Computed values

Within r2SCAN, Hf<sub>2</sub>N<sub>6</sub>Ti<sub>3</sub>Zr (C2/m) is found to have an interband ε<sub>2</sub> at 3 eV of 2.1 and an interband ε<sub>2</sub> at 5 eV of 4.9.
Within r2SCAN+rVV10, C<sub>12</sub>H<sub>12</sub>O<sub>2</sub> (P2<sub>1</sub>/c) is found to have an elastic constant C<sub>44</sub> of 13.8 GPa, an elastic constant C<sub>55</sub> of 5.8 GPa, an elastic constant C<sub>66</sub> of 7.1 GPa, an elastic constant C<sub>15</sub> of 4.5 GPa, an elastic constant C<sub>25</sub> of -2.3 GPa and an elastic constant C<sub>35</sub> of 1.2 GPa.